Ge₂Rh₂Ti (I4/mmm), +3% biaxial strain in the (001) plane | r²SCAN | computed band gap: 0.0 eV